DFT results

SevenNet-l3i5 (machine-learned potential) gives Cu2CdGeTe4 [Ama2] a softest optical mode frequency at q = 0 (negative if unstable) of 33.69 cm-1. DFT-PBEsol predicts that VMoGe3As [Cm] has a cell volume per atom of 14.7 Å^3/atom. DFT-PBEsol predicts that Ni2Cu4Al [R3m] (-1.6% isotropic strain within the (0001) plane) has a cell parameter a of 2.520 Å, a lattice parameter c of 42.79 Å, a theoretical density of 8.440 g/cm3, a mean distance to the closest neighbouring atom of 2.482 Å, a shortest center-to-vertex distance in the Al coordination polyhedron of 2.433 Å and a maximum distance from Al to its first-shell neighbors of 2.569 Å. DFT-PBE gives eta-phase (Nb3Ni2Si) a net magnetization of 0.00 Bohr magnetons per atom. DFT-PBEsol predicts that ordered GaP0.2As0.8 [R-3m] (lattice parameters set to In5PAs4 values) has a mean density of states in a window of roughly ±0.2 eV centred on E_F of 0.660 states/eV per atom. DFT (LDA) gives Hf4TiV [Amm2] a calculated band gap of 0.00 eV. GW (G0W0@PBEsol) gives Ca2TiGeO6 [I4/m] a calculated band gap of 5.10 eV. DFT (r2SCAN) gives Zr2Co2Au [Immm] a net magnetization of 0.15 Bohr magnetons per atom.